Computed values

1. RbBe₂P₃O₁₀ (space group C2/c), rubidium self-interstitial, in the growth that favours it most: r²SCAN with HSE06 band edges (remark: further charges may be stable) formation energy with Fermi level at valence band top (charge +1) -1.59 eV
2. SrMg₂Bi₂ (space group P3̄m1): r²SCAN+SOC (remark: The undoped crystal's own electrons and holes change the coefficient by 10 μV/K or more up to 10¹⁸ per cm³ at 600 K and up to 10¹⁹ at 900 K, and the second set's often at heavier doping and lower temperature too. Those values hang on the gap, and on giving electrons and holes the same relaxation time. r2SCAN usually makes a gap too narrow. HSE06 gives these bands a gap of 0.50 eV) undoped Seebeck coefficient (300 K) -135 μV/K
3. Ge₇Si₂₅ (space group P1): r²SCAN+SOC (remark: The undoped crystal's own electrons and holes change the coefficient by 10 μV/K or more up to 10¹⁹ per cm³ at 900 K, and the second set's often at heavier doping and lower temperature too. Those values hang on the gap, and on giving electrons and holes the same relaxation time. r2SCAN usually makes a gap too narrow. HSE06 gives these bands a gap of 1.04 eV) undoped conductivity over relaxation time (best conducting, 300 K) 3.9e-06 ×10¹⁸ per Ω m s, undoped conductivity over relaxation time (second, 300 K) 3.9e-06 ×10¹⁸ per Ω m s
4. C₆H₄Cl₂N₂NiO (space group P2/c): r²SCAN+rVV10 Neel temperature 12 K, mean field temperature 52 K, Curie Weiss temperature 30 K, fastest magnon speed 2.6 km/s